Calculated properties

Hf2Ge (I4/mcm, tetragonal), under uniaxial strain of -1.5% in the [110] direction / r2SCAN (remark: doubtful) / electronic density of states near the Fermi level (within about 0.2 eV) 0.360 states/eV per atom
RhGe (Pnma) / PBEsol / electronic density of states near the Fermi level (within about 0.2 eV) 0.451 states/eV per atom
Pd3RhNi (Cm, monoclinic) / mBEEF / electronic density of states near the Fermi level (within about 0.2 eV) 0.908 states/eV per atom / DOS spin polarization near E_F -51.28 % / max. atomic spin moment m_s 1.178 μB
ordered Hf0.5Zr0.5IrCoIn (P-4m2, tetragonal) / HSE06 / electronic density of states near the Fermi level (within about 0.2 eV) 0.265 states/eV per atom / DOS spin polarization near E_F 81.78 % / max. atomic spin moment m_s 1.676 μB